crystal  space group  method  remark  enthalpy of mixing ΔH_mix from the I-42d end members Al2PBi and Ga2PBi [meV atom⁻¹]
monoclinic Al3GaP2Bi2  C2  rev-vdW-DF2  doubtful: it includes the strain energy of another functional's geometry  1.892
AlGaPBi  Cc  mBEEF  doubtful: it includes the strain energy of another functional's geometry  4.268